Calculated properties

We ran r2SCAN with spin–orbit coupling on Li₂H₂Te (#71) and found that its spin-orbit split-off energy is 0.78 eV, its spin splitting of the valence band is 0.00 meV, its valence-band spin-splitting constant is 0.00 eV Å, its magnitude of the conduction-band spin splitting is 0.00 meV and its spin-splitting parameter α of the conduction band is 0.00 eV Å.